First-principles data

Within DFT (PBE), ordered BeSi0.75Ge0.25AsP [Cm] is found to have a calculated E_g of 0.00 eV.
Within HSEsol, TiSiC2 [P3m1] is found to have a calculated E_g of 1.70 eV.